crystal; space group; system; functional; largest persistent d-electron local moment in the paramagnet [μB]; max. instantaneous d moment [μB]
cubic Ni₂GeO₄; Fd3̄m; substitutional aluminum on the nickel site, on 1 of 8 sublattice sites; PBEsol+DMFT; 1.882; 1.915